When substitutional V on the W site in freestanding monolayer 2H-WS₂ is calculated with r2SCAN+rVV10, the favored charge state with the Fermi energy at the gap centre is -1 e.

We ran dielectric-dependent range-separated hybrid r2SCAN on a single Sb atom adsorbed on a suspended 2H-MoS₂ monolayer and found that its favored charge state with the Fermi energy at the gap centre is 0.00 e, its most positive stable charge state is 1 e and its stable charge state, min. is -1 e.

We ran DFT-HSE06 on nickel interstitial embedded in the layer of an unsupported 2H-WSe₂ monolayer (remark: a charge is only barely stable) and found that its favored charge state with the Fermi energy at the gap centre is 0.00 e, its most positive stable charge state is 0.00 e and its stable charge state, min. is -1 e.

We ran rev-vdW-DF2 on 2V_Se (adjacent, same sublayer) in free-standing monolayer 1T-SnSe₂ and found that its favored charge state with the Fermi energy at the gap centre is 1 e.

When vanadium on Mo's site beside an adatom of H in free-standing monolayer 2H-MoTe2 is calculated with r2SCAN+rVV10, the favored charge state with the Fermi energy at the gap centre is 0.00 e.

When C on B's site beside C on N's site in free-standing monolayer h-BN is calculated with dielectric-dependent range-separated hybrid r2SCAN, the favored charge state with the Fermi energy at the gap centre is 0.00 e, the most positive stable charge state is 1 e and the stable charge state, min. is -1 e.